Computed values

Compound	Symmetry	System	Functional	Result
Ni4Ti3P4	Pm, monoclinic	(101) slab, spin polarization neglected	r2SCAN meta-GGA	surface energy 1.83 J/m2
CrB-type VB	-	wavelength: 633, thickness: 10	r2SCAN meta-GGA	yellowness b* 1; chroma C* 5; share of sunlight that a flat surface absorbs 43 %; transmittance of daylight through a film 10 nm thick 26 %; width of the hyperbolic range of photon energy 0.00 eV; contrast of the reflectance between polarisations at 633 nm 6 points